* Im-3m Cr(100) on P63/mmc BaAgP(10-10): r²SCAN+rVV10 (remark: this method failed a lab check: work of separation) work of separation (WoS) 1.87 J/m2
* monolayer PtS2 on Td-WTe2: r²SCAN+rVV10 with HSE06 band edges (remark: this method failed a lab check: a barrier's change between two contacts, against spectra) n-type SBH 0.608 eV, p-type SBH 2.043 eV
* crystalline Hf3Pb on amorphous ZrO2: r2SCAN meta-GGA (remark: a learned potential made the glass; this method failed its lab check) gate electrode EWF 3.520 eV
* Ga(010) in contact with orthorhombic perovskite-type NaTaO3(001): r²SCAN+rVV10 interface distance d_int 1.80 Å